With r²SCAN ΔSCF on r²SCAN+rVV10 geometries, we obtain for a Nb atom (in Cl4Nb; bonded to 4 Cl, and to 3 Rh of the surface) of reacted NbCl5 (split into Cl4Nb (on Rh) and Cl (on Rh)) on adsorbate-free Rh(111) (1.01 nm⁻² coverage) (remark: its lab check passed, but had no case like this; its calibration, in a metal, may not carry over; other products may be lower; less sure for a transition metal in a compound) a core-level Nb 3d5/2 binding energy (from the Fermi level, calibrated to one measured line) of 204.71 eV.
With HSE06 ΔSCF on r²SCAN+rVV10 geometries, we obtain for a Nb atom (bonded to 5 O, and to O of the surface) of intact adsorbed Nb(OEt)5 on SiO2(101) (α-cristobalite, single SiOH: 4.9 nm⁻²) (0.61 nm⁻² coverage) (remark: its lab check passed, but had no case like this; its calibration, in a metal, may not carry over; less sure for a transition metal in a compound) a core-level Nb 3d5/2 binding energy (from the vacuum level of the adsorbate-free surface, calibrated to one measured line) of 212.31 eV.